DFT results

When F_O–F_O in α-quartz SiO2 in P3_221, no. 154 (in its lowest form at each charge) is calculated with r²SCAN (remark: the pair may not be bound; not checked against measurements), the lowest principal value of the defect elastic dipole, q = +2, Fermi energy at the valence-band maximum (expansion positive) is -7.1 eV, the second-largest principal value of the elastic dipole tensor Pij at q = +2 with the Fermi level at the valence band edge (positive sign for expansion) is -2.9 eV and the highest principal component of the elastic dipole tensor, P_max (charge state +2, Fermi level at the valence band maximum, positive for expansion of the host) is 2.6 eV.
We ran r2SCAN+rVV10 on single Ta atom on free-standing monolayer 1H-MoS2 with a V_MoS3 vacancy complex (one Mo and three neighbouring S, cut from the upper face) (where it lands from below) and found that its Bader charge of Ta is 1.36 e, its Hirshfeld spin moment of Ta is 0.07 μ_B, its total spin moment M_tot is 1 μ_B, its minimum Ta–S distance is 2.35 Å and its minimum Ta–Mo distance is 2.99 Å.
We ran LDA on wurtzite Zn0.67Mg0.33O doped with Ge (2.08% of cation sites), charge-compensated by cation vacancies (2.08% of cation sites) (stress-free, one quasi-random Zn30Mg16GeO48 cell) (remark: not checked against measurements) and found that its low-frequency dielectric constant for E ⊥ c, clamped cell is 7.77 and its ε33^S (static) is 8.79.
When an In atom (bonded to 5 O; to 6 O without the defect; 3.67 Å from the defect) at an O vacancy holding one H (charge -1; as H on metal; the missing O was bonded to 1 Ga and 2 Zn; nearest metals Ga at 1.8 Å, Zn at 2.0 Å, Zn at 2.7 Å, Ga at 3.0 Å and Ga at 3.3 Å) in amorphous InGaZnO4 quenched at 3 K/ps is calculated with LAK on r2SCAN geometries (remark: such values missed their lab check, which had only other elements; a learned potential made the glass; metals trap two of the electrons, and in HSE06 such forms are almost never as stable as charge +1; includes a lasting rearrangement of the glass), the C_Q (e²qQ/h) of ¹¹⁵In is -237 MHz.